MgCN2 (R-3m), O on N's site by r²SCAN with HSE06 band edges → (0/+1) donor level above the valence band 3.04 eV, (0/+1) donor level below the conduction band 2.05 eV, (−1/0) acceptor level above the valence band 3.18 eV, (−1/0) acceptor level below the conduction band 1.90 eV, (−2/−1) double acceptor level above the valence band 4.51 eV, (−2/−1) double acceptor level below the conduction band 0.57 eV